Langmuir–Hinshelwood step Zn(C$_2$H$_5$)* + RuOF$_4$* → Zn(C$_2$H$_5$)F* + RuOF$_3$* on Ru(0001) by harmonic transition-state theory on optB88-vdW//rev-vdW-DF2 (remark: the same calculation in rev-vdW-DF2 missed its lab check on barriers; a lower minimum lies just before the saddle) -> log10 of the forward rate constant in s⁻¹ (200 °C, per site at unit coverages) 12.4, log10 of the forward rate constant in s⁻¹ (300 °C, per site at unit coverages) 12.6, log10 of the forward rate constant in s⁻¹ (400 °C, per site at unit coverages) 12.8